Crystal & Case & Functional & Remark & Solution energy (corundum and H$_2$O consumed, monoclinic HfO$_2$ formed) [eV per Al] \\
\hline
unsupported 6-cation-layer HfO$_2$ (001) slab cleaved from the antipolar Pbca phase & a × b × c = 10.0 × 5.2 × 5.0 Å for indexing, unterminated, 1 Al_Hf and 1 H_i in a 52 Å² surface cell, dopants in the sub-surface cation layer & one-shot HSE06 on r²SCAN+rVV10 orbitals and geometries & not checked against measurements; includes a lasting rearrangement of the host; includes a move of the H to the surface & -0.604 \\